When SiH/C54-TiSi<sub>2</sub>(131) (Si/Ti-terminated, axis convention a < b < c) is calculated with r2SCAN+rVV10//rev-vdW-DF2 (remark: the same calculation in rev-vdW-DF2 missed its lab check), the formation energy with SiH<sub>4</sub>(g) and H<sub>2</sub>(g) as reference states is -1.02 eV.

When polar orthorhombic (Pca21) Hf0.5Zr0.5O2 with Ca on 3.12% of the cation sites and compensating vacancies on 1.56% of the O sites ((111) film at -3% biaxial strain, one quasi-random Zr16Hf15CaO63 cell) is calculated with HSE06 on r2SCAN+rVV10 geometries (remark: not checked against measurements), the calculated E<sub>gap</sub> (counting any defect levels) is 5.2 eV.